| Compound | Symmetry | Functional | Remark | Mixing enthalpy with respect to F-43m RbNaTe and F-43m KNaTe [meV/atom] |
|---|---|---|---|---|
| cubic K$_{3}$RbNa$_{4}$Te$_{4}$ | P-43m, cubic | PBE+D3(BJ) | doubtful: it includes the strain energy of another functional's geometry | 1.161 |